CaMgGa4 in No. 191, on the lattice of SrMgGa4 / SCAN+rVV10 / density of states N(E) averaged over approximately EF ± 0.2 eV 0.391 states/eV per atom
HgIn2O4 in No. 227 / LDA (VWN) / calculated direct band gap 0.299 eV